First-principles data

amorphous Al$_{2}$O$_{3}$ with 7.2 OH groups/nm², surface Al atom (bonded to 4 O, and to F of the adsorbate; 2.4 Å below the adsorbate-free surface's top heavy atom) beside intact adsorbed MoF6, coverage 0.90 per nm² by r2SCAN+rVV10 (remark: one small patch, and a learned potential made the glass; the surface is metastable, as it has a lower form; includes a rearrangement of the slab; at best metastable, as a reacted form is lower; a bond of the surface opens) -> Al-O bond length (min) 1.83 Å, largest bond length d(Al–O) 1.90 Å, d(Al–F_ads) 1.83 Å